Compound, Symmetry, System, Method, Remark, Result
gas-phase reaction In(NEtMe) → In + NEtMe, -, -, ωB97M(2)//PBE0-D3(BJ), not checked against measurements; spin-orbit coupling is treated only roughly, bond dissociation enthalpy at 298 K 248.4 kJ/mol
gas-phase reaction Cr(CO)5(N2) → Cr(CO)4(N2) + CO, -, -, CCSD(T)//PBE0-D3(BJ), -, bond dissociation enthalpy at 298 K 165.9 kJ/mol
carbon at the coincidence-lattice interface of copper (111) with the nitrogen-terminated (111) face of TiN, -, "most stable solute position, Γ = 1/0.66 atoms/nm², 4:3 interface supercell, twisted by 30°, TiN lattice strained -2.4% and -2.4%", r2SCAN meta-GGA, "an idealized interface, with no sites tried inside the TiN", shortest C-N distance from the solute 1.27 Å; Bader charge of the C solute 0.34 e; Voronoi volume of the C solute 9.4 Å³
SiH3 adsorbed on Ru/Si-terminated CsCl-type RuSi(110), -, lateral cell area: 0.97 nm², optB88-vdW//rev-vdW-DF2, not checked against measurements; the surface itself rearranges, "mean formation energy per adsorbate (7.2 per nm², against SiH4(g) and H2(g)) -0.72 eV; mean formation energy per adsorbate (8.2 per nm², against SiH4(g) and H2(g)) -0.41 eV"
gas-phase EI fragmentation CHBr + e⁻ → [CH]⁺ + Br + 2e⁻, -, -, r2SCAN-D4//ωB97X-D3(BJ), a ground state's spin is unsure, thermochemical threshold energy at 0 K 14.61 eV
amorphous HfO2 with 6.7 OH per nm², -, "surface O atom (bonded to 3 Hf; 3.9 Å below the adsorbate-free surface's top heavy atom) beside reacted F2 (split into 2 × F (on Hf)), coverage 0.84 per nm²", r2SCAN on r2SCAN+rVV10 geometries, "one small patch, and a learned potential made the glass; other products may be lower", "Bader charge of O (ground state) -1.27 e; Bader charge of O (with the core hole, counting its charge) -0.78 e"
underdense amorphous InGaZnO4 of density 5.53 g/cm³, -, "In atom (neighbours O at 2.04, 2.05, 2.06, 2.15 and 2.62 Å; nearest metal In at 3.15 Å; 2.63 Å from the defect) at interstitial H (charge +1; as a hydroxyl; nearest metals Zn at 2.3 Å, Ga at 2.5 Å, In at 2.6 Å, Zn at 2.8 Å and In at 2.9 Å)", r2SCAN meta-GGA, "such values missed their lab check, which had only other elements; a learned potential made the glass; the sign means little, as η is near 1", quadrupole coupling C_Q of ¹¹⁵In 261 MHz; field-gradient asymmetry η 0.91
"Si3Ge:As (P-4m2, [As] = 7.5×10²⁰ cm⁻³, 6.25% of Ge sites)", -, "non-SOC calculation, ordered alloy host at its undoped r2SCAN lattice constants, periodic neutral impurity array", TASK on r2SCAN geometries, not checked against measurements, shift of the valence band edge on doping (aligned at the host's cores) -0.064 eV; spectral weight kept by the valence band edge 99 %; share of the valence band edge on As 1.5 %; shift of the conduction band edge on doping (aligned at the host's cores) -0.141 eV; spectral weight kept by the conduction band edge 95 %; share of the conduction band edge on As 5.1 %
gaseous FeH, -, name: iron monohydride, PBE0-D3(BJ)//ωB97X-D3(BJ), not checked against measurements, vertical ionization energy 7.46 eV; adiabatic ionization energy 7.47 eV; vertical electron affinity 0.76 eV; adiabatic electron affinity 0.82 eV; anion vertical detachment energy 0.88 eV
non-crystalline In–Ga–Zn oxide with [In]:[Ga]:[Zn] = 5:1:6, -, "Zn atom (bonded to 4 O; 3.77 Å from the defect) at an O vacancy holding one H (charge +1; as H on metal; the missing O was bonded to 2 In and 2 Zn; nearest metals Zn at 1.9 Å, In at 2.0 Å, In at 2.2 Å, Zn at 2.4 Å and Zn at 3.0 Å)", LAK on r2SCAN geometries, such values missed their lab check; a learned potential made the glass, quadrupole coupling C_Q of ⁶⁷Zn 18.6 MHz
"AlN(0001) fully covered by NH2 and NH3 in a 3:1 ratio, one per top Al site", -, "reaction N-H* + Ru(C6H6)(chd) → N-Ru(chd)(C6H6·H)* (Ru(C6H6)(chd) = (benzene)(1,3-cyclohexadiene)ruthenium), slab cell with a surface area of 1.00 nm²", HSE06-D3(BJ)//r2SCAN+rVV10, r2SCAN+rVV10 missed its lab check on barriers; a higher saddle may lie on the way; a lower path may exist; the polar slab has an unscreened field, activation barrier (from the adsorbed state) 3.57 eV; transition-state energy (relative to the separated reactants) 2.90 eV
non-crystalline In–Ga–Zn oxide with [In]:[Ga]:[Zn] = 1:3:2, -, "O atom (bonded to 1 Ga and 3 Zn at 1.91 to 2.23 Å), undefected host, quenched structure no. 5", LAK on r2SCAN geometries, "such values missed their lab check; a learned potential made the glass; the sign means little, as η is near 1", quadrupole coupling C_Q of ¹⁷O -1.88 MHz
cubic Ta, Im-3m, "randomly located hydrogen interstitial defects (H_i), concentration of 3.0 per 100 host sites, no thermal vibrations, isotropic average", r2SCAN + Kubo-Greenwood on PBEsol geometries, not checked against measurements, residual resistivity 2.3 μΩ cm; residual resistivity per defect concentration 0.77 μΩ cm per % of sites
clean W(110), -, "reaction [S]* + Hf(OtBu)4 → OtBu* + [S]Hf(OtBu)3* (Hf(OtBu)4 = tetrakis(tert-butoxo)hafnium) at a full inhibitor layer of butanethiol (bound by BuSH → C4H9* + S* + ½ H2; 2.7 per nm²), slab cell with a surface area of 1.48 nm²", r2SCAN+rVV10, -, reacting Hf-S distance at the transition state 2.82 Å; reacting Hf-O distance at the transition state 2.72 Å; reacting O-W distance at the transition state 2.18 Å
clean (110) surface of RuAl, -, "F atom (bonded to Al and Ru of the surface) of adsorbed atomic F, adsorption density 1.00 nm⁻²", PBEsol ΔSCF on r2SCAN+rVV10 geometries, "its lab check passed, but had no case like this", "core-level F 1s binding energy (from the Fermi level, calibrated to one measured line) 684.30 eV"
gas-phase electron-impact dissociative ionization CoO(OH) + e⁻ → O⁺ + Co(OH) + 2e⁻, -, -, B2GP-PLYP-D3(BJ)//ωB97X-D3(BJ), not checked against measurements, thermochemical threshold energy at 0 K 18.43 eV